DFT results

## rhombohedral Sc2MgO in R3m, (11-20) surface plane, t_film = 4.8 Å
r2SCAN results
density of states within about 0.2 eV of the Fermi level: 1.171 states/eV per atom